* wurtzite Al0.75Sc0.25N with Y on 16.7% of the cation sites, (0001) film at +2% biaxial strain, one quasi-random Al28Sc12Y8N48 cell, uniform polarization reversal through the layered hexagonal structure: HSE06 on r2SCAN+rVV10 geometries (remark: not checked against measurements) ferroelectric switching energy barrier 136.2 meV per formula unit
* w-Al₀.₆₇Sc₀.₃₃N with Mg at 6.25% of the metal sites and charge-balancing vacancies at 2.08% of the N sites, zero external stress, single Al₂₉Sc₁₆Mg₃N₄₇ SQS cell, concerted ferroelectric switching via layered hexagonal geometry: PBEsol (remark: not checked against measurements) ferroelectric switching energy barrier 50.3 meV per formula unit, energy difference between the reversed and initial states at fixed dopant positions 16.9 meV per formula unit
* wurtzite GaN doped with 8.33% Y on the cation sites, (0001) thin film, in-plane biaxial strain +2%, one Ga₄₄Y₄N₄₈ quasirandom supercell, homogeneous ferroelectric switching along the path through the planar h-BN-like configuration: r2SCAN+rVV10 (remark: not checked against measurements) ferroelectric switching energy barrier 416.5 meV per formula unit, energy difference between the reversed and initial states at fixed dopant positions 0.3 meV per formula unit
* polar orthorhombic (Pca21) ZrO2 with Y on 6.25% of the cation sites, Ce on 3.12% of the cation sites and compensating vacancies on 1.56% of the O sites, stress-free, one quasi-random Zr29Y2CeO63 cell, uniform polarization reversal through the tetragonal structure: LDA (remark: not checked against measurements) ferroelectric switching energy barrier 25.9 meV per formula unit, energy difference between the reversed and initial states at fixed dopant positions 21.7 meV per formula unit, spontaneous polarisation along c, taken as half the switched charge 45.5 μC cm⁻²
* lanthanum- and gallium-doped Pca2_1 Hf₀.₅Zr₀.₅O₂ with the two dopants on 6.25% and 6.25% of the cation sites respectively and 3.12% of the O sites vacant for charge compensation, stress-free, one SQS (Hf₁₄Zr₁₄La₂Ga₂O₆₂), homogeneous switching, polar layers become spacers and spacers become polar: HSE06 on r2SCAN+rVV10 geometries (remark: not checked against measurements) ferroelectric switching energy barrier 22.9 meV per formula unit
* wurtzite AlN with In on 25% of the cation sites, with the dopants filling adjacent basal planes in turn, stress-free, Al36In12N48 cell, uniform polarization reversal through the layered hexagonal structure: r2SCAN+rVV10 (remark: not checked against measurements) ferroelectric switching energy barrier 387.1 meV per formula unit, energy difference between the reversed and initial states at fixed dopant positions 0.3 meV per formula unit, spontaneous polarisation along c, taken as half the switched charge 133.0 μC cm⁻²
* polar orthorhombic (Pca21) HfO2 with uncompensated vacancies on 1.56% of the O sites, (001) film at -2% biaxial strain, Hf32O63 cell, uniform polarization reversal with the polar and spacer layers swapping roles: r2SCAN (remark: not checked against measurements) ferroelectric switching energy barrier 85.8 meV per formula unit, energy difference between the reversed and initial states at fixed dopant positions 6.5 meV per formula unit, spontaneous polarisation along c, taken as half the switched charge 59.0 μC cm⁻²
* wurtzite Al₀.₇₅Sc₀.₂₅N doped with 8.33% Gd on the cation sites, zero external stress, single Al₃₂Sc₁₂Gd₄N₄₈ SQS cell, concerted ferroelectric switching via layered hexagonal geometry: r2SCAN (remark: not checked against measurements) ferroelectric switching energy barrier 150.6 meV per formula unit, energy difference between the reversed and initial states at fixed dopant positions 15.2 meV per formula unit
* V-doped polar orthorhombic (Pca2_1) HfO₂ with V on 12.5% of the cation sites and compensating vacancies on 3.12% of the cation sites, zero stress, one Hf₂₇V₄O₆₄ SQS supercell, coherent switching, oxygen moving across the cation planes, Pbcm pathway: r2SCAN+rVV10 (remark: not checked against measurements) ferroelectric switching energy barrier 152.3 meV per formula unit, energy difference between the reversed and initial states at fixed dopant positions 4.7 meV per formula unit, spontaneous polarisation along c, taken as half the switched charge 80.6 μC cm⁻²
* w-GaN with Mg at 6.25% of the metal sites and charge-balancing vacancies at 2.08% of the N sites, no applied stress, one quasirandom Ga₄₅Mg₃N₄₇ supercell, lowest-energy route found for polarity inversion of 48 f.u., path unconstrained: r2SCAN (remark: not checked against measurements) ferroelectric switching energy barrier 94.4 meV per formula unit
* polar o-ZrO₂ co-doped on the cation sublattice with Al (3.12%) and Ta (3.12%), zero stress, one Zr₃₀AlTaO₆₄ SQS supercell, coherent switching, oxygen moving across the cation planes, Pbcm pathway: HSE06 on r2SCAN+rVV10 geometries (remark: not checked against measurements) ferroelectric switching energy barrier 162.3 meV per formula unit
* wurtzite GaN doped with 8.33% Lu on the cation sites, (0001) film, biaxial strain ε = +2%, one Ga₄₄Lu₄N₄₈ quasirandom cell, lowest-lying unconstrained +P to −P path found, 48 f.u.: LDA (remark: not checked against measurements) ferroelectric switching energy barrier 98.1 meV per formula unit